compound, space group, theory, net magnetic moment [μB/atom]
SnInNi3S2, "R-3m, rhombohedral", r2SCAN meta-GGA, 0.00
Ti2GeN, P63/mmc, DFT (PBEsol), 0.00
ScGeS3, "C2/m, monoclinic", r2SCAN+rVV10, 0.00
tetragonal bismuth cobaltate, "P4mm, tetragonal", r2SCAN meta-GGA, 0.00
Y5Sr2As5, "I4/mmm, tetragonal", r2SCAN+rVV10, 0.07
NaRhP, P4/nmm, r2SCAN meta-GGA, 0.00
IrRu2Ti3, "P-3m1, trigonal", r2SCAN meta-GGA, 0.00
Li3Al, Fm-3m, r2SCAN meta-GGA, 0.00
TeSeO4, "P2_1, monoclinic", r2SCAN+rVV10, 0.00
NaNbSi2O7·3H2O, "P1, triclinic", PBE0, 0.00
MgAsSe2I, "C2/m, monoclinic", r2SCAN+rVV10, 0.00
sudovikovite (platinum(IV) selenide), -, r2SCAN+rVV10, 0.00